We ran PBEsol ΔSCF on r2SCAN+rVV10 geometries on an O atom (bonded to C, and to Ga of the surface; accepting an H bond from O) of intact adsorbed acetylacetone (enol) on bare In0.5Ga0.5As (110) substrate (adsorbate coverage of 0.69 per nm²) (remark: its lab check passed, but had no case like this; the alloy is an ordered stand-in; less sure, as electrons probably drifted into a level that the hole pulls down) and found that its O 1s binding energy (referenced to the vacuum level of the adsorbate-free surface, calibrated to one measured line) is 537.41 eV.